First-principles data

O_i near the a-ZrO2/a-SiO2 interface, 0.4 Å into the amorphous ZrO2 from interface 1, bonded to 1 O + 1 Zr at charge +2, bonded to 1 Si + 1 Zr at charge -2, Fermi level at the VBM of amorphous ZrO2, against O2 molecules by HSE06 (remark: one site in one model; includes a wider rearrangement of the stack; not converged with the cell's size; not checked against measurements) => E_form(q = +2) -0.45 eV, E_form(q = +1) 0.09 eV, E_form(q = 0) 1.41 eV, E_form(q = -1) 2.98 eV, E_form(q = -2) 4.10 eV
CF2C(O)O* on Rh(100) by optB88-vdW//rev-vdW-DF2 (remark: the same calculation in rev-vdW-DF2 missed its lab check) => ΔEf [H2O(g)/CH4(g)/HF(g)/H2(g) reference] 3.37 eV
CH2 adsorbed on Mo(110) precovered with 2.3 (Cp) per nm², 1.75 nm² cell by r2SCAN+rVV10//rev-vdW-DF2 (remark: the same calculation in rev-vdW-DF2 missed its lab check on clean surfaces) => ΔEf [CH4(g)/H2(g) reference] 0.20 eV
N adatom on Si-terminated CoSi2(111) at an N precoverage of 9.9 nm⁻², 1.12 nm² cell by RPBE//rev-vdW-DF2 (remark: the same calculation in rev-vdW-DF2 missed its lab check on clean surfaces; the surface itself rearranges; the layer rearranges into a higher form than its reference, and a lower one may exist; may include a further rebuilding of the surface) => ΔEf [NH3(g)/H2(g) reference] 0.60 eV, ΔE_ads relative to the clean surface (positive = weaker adsorption) -1.17 eV
interstitial hydrogen near the SiO2/Si(001) heterointerface, 0.5 Å into the Si from interface 1, bonded to 2 Si at charge +1, bonded to 1 Si at charge -1, Fermi level at the VBM of Si, against H2 molecules by HSE06 (remark: one site in one model; not checked against measurements) => E_form(q = 0) 1.37 eV
H_i at the SiO2/Al0.25Ga0.75N interface for both polarities of Al0.25Ga0.75N, 1.5 Å into the amorphous SiO2 from interface 1, the metal face, (0001), of Al0.25Ga0.75N against SiO2, bonded to 1 O at charge +1, bonded to 1 Ga at charge -1, Fermi level at the VBM of Al0.25Ga0.75N, against H2 molecules by HSE06 (remark: one site in one model; not checked against measurements) => E_form(q = +1) -2.45 eV, E_form(q = -1) 2.64 eV
V_O near the interfaces of a ZrO2/SiO2 bilayer on Si(001), 2.8 Å into the amorphous ZrO2 from interface 3, the second interface of SiO2 with ZrO2, at a site bonded to 4 Zr, Fermi level at the VBM of Si, against O2 molecules by r²SCAN (remark: one site in one model; not checked against measurements) => E_form(q = +1) 6.08 eV, E_form(q = 0) 6.23 eV
interstitial H near the interface of pseudomorphic Si on Si0.75Ge0.25(001), 4.1 Å into the Si from interface 1, bonded to 2 Si at charge +1, bonded to 1 Si at charge -1, Fermi level at the VBM of Si0.75Ge0.25, against H2 molecules by HSE06 (remark: one site in one model; not checked against measurements) => E_form(q = +1) 1.03 eV, E_form(q = 0) 1.72 eV, E_form(q = -1) 2.20 eV
RhCl/RhAl(110) adsorption system (Al/Rh-terminated, 5.9 AlCl/nm² preadsorbed), 1.01 nm² cell by RPBE//rev-vdW-DF2 (remark: the same calculation in rev-vdW-DF2 missed its lab check on clean surfaces; an adsorbed state may be short-lived) => formation energy with Rh(s), HCl(g) and H2(g) as reference states -1.26 eV, ΔE_ads relative to the clean surface (positive = weaker adsorption) -1.29 eV
CH3CHI_ad on the ruthenium (0001) facet already bearing Cp ligands at a surface density of 1.9 nm⁻², 1.59 nm² cell by RPBE//rev-vdW-DF2 (remark: the same calculation in rev-vdW-DF2 missed its lab check on clean surfaces; an adsorbed state may be short-lived) => E_f [CH4(g)/HI(g)/H2(g) reference] 3.49 eV
O-site F in amorphous In-Ga mixed oxide ([In]:[Ga] = 1:5), at an O site originally bonded to Ga at 1.84 Å, Ga at 1.84 Å, Ga at 1.92 Å, Fermi level at the conduction band minimum, against ½F2 and ½O2 by r²SCAN (remark: a learned potential made the glass; not checked against measurements; one site in one model; it settled at another place or with other bonds; includes a lasting rearrangement of the glass) => E_form, charge state +1 -0.20 eV
Zr on Si's site near the interface of Hf0.5Zr0.5O2/SiO2 on Si(001), 0.8 Å into the amorphous SiO2 from interface 3, the second interface of SiO2 with Hf0.5Zr0.5O2, at a site bonded to 4 O, Fermi level at the VBM of Si, against hcp Zr and Si by HISS (remark: one site in one model; a hybrid's energy for a metal is a doubtful reference; not checked against measurements) => E_form(q = 0) -0.28 eV
H_i defect in amorphous In-Ta oxide, cation ratio In:Ta = 5:1, mean over sites, Fermi level at the conduction band minimum, against ½H2 by HSE06 (remark: a learned potential made the glass; not checked against measurements; single trapped electrons weren't searched, and may be lower in hybrids; some of its traps are shallow in r2SCAN, and may ionise in a larger cell) => E_form, charge state -1 0.44 eV
CH2 adsorbed on Al/Cu-terminated θ-CuAl2(101) by RPBE//rev-vdW-DF2 (remark: the same calculation in rev-vdW-DF2 missed its lab check) => ΔEf [CH4(g)/H2(g) reference] 1.46 eV
interstitial H near the interface of HfO2/SiO2 on Si(110), 0.1 Å into the Si from interface 1, the upper (110) face of Si against SiO2, bonded to 1 O at charge +1, bonded to 1 Si at charge -1, Fermi level at the VBM of Si, against H2 molecules by HSE06 (remark: one site in one model; its depth differs with its charge; not checked against measurements) => E_form(q = +1) 0.05 eV
V_O near the a-La2O3/a-HfO2 interface, 2.3 Å into the amorphous La2O3 from interface 1, at a site bonded to 4 La, Fermi level at the VBM of amorphous La2O3, against O2 molecules by r²SCAN (remark: one site in one model; a lower electronic state wasn't relaxed; not checked against measurements) => E_form(q = 0) 6.13 eV
SiHCl2* on Si-terminated IrSi(011) (b < a < c) at a preadsorbed Si coverage of 7.6 nm⁻², 1.57 nm² cell by rev-vdW-DF2 (remark: this method missed its lab check on clean surfaces; a pose with a barely broken bond is lower; an adsorbed state may be short-lived) => E_f [HCl(g)/SiH4(g)/H2(g) reference] -2.49 eV, ΔE_ads relative to the clean surface (positive = weaker adsorption) 0.82 eV
Ga vacancy (V_Ga) near the heterojunction of pseudomorphic Al0.25Ga0.75N with GaN(0001), 4.2 Å into the Al0.25Ga0.75N from interface 1, the Ga face, (0001), of GaN against Al0.25Ga0.75N, at a site bonded to 4 N, Fermi level at the VBM of GaN, against α-Ga by HSE06 (remark: one site in one model; a hybrid's energy for a metal is a doubtful reference; not checked against measurements) => E_form(q = 0) 7.84 eV, E_form(q = -1) 9.25 eV, E_form(q = -2) 11.01 eV, E_form(q = -3) 13.19 eV
SiH3SiH2 adsorbed on Ru/Si-terminated CsCl-type RuSi(110) precovered with 3.1 PF3 per nm², 0.97 nm² cell by rev-vdW-DF2 (remark: this method missed its lab check on clean surfaces; an adsorbate has partly split) => ΔEf [SiH4(g)/H2(g) reference] -2.01 eV
HCO adsorbed on Al/Cu-terminated η2-CuAl(001) (axes b < c < a) by rev-vdW-DF2 (remark: this method missed its lab check) => E_f [CH4(g)/H2O(g)/H2(g) reference] 1.05 eV